Computed values

Task: estimate the a dielectric-dependent hybrid+SOC result for YInO3/NaNb0.25Sb0.75O3 on SrTiO3(001) (remark: this method failed a lab check: barrier for electrons).
Answer: conduction band step from YInO3 to NaNb0.25Sb0.75O3 -1.70 eV